Calculated properties

crystal & method & remark & relative energy E$_{rel}$ (reference: P41212 structure) [meV/atom] \\
\hline
alpha-quartz silicon(IV) oxide & RPBE & doubtful: it includes the strain energy of another functional's geometry & 16.78 \\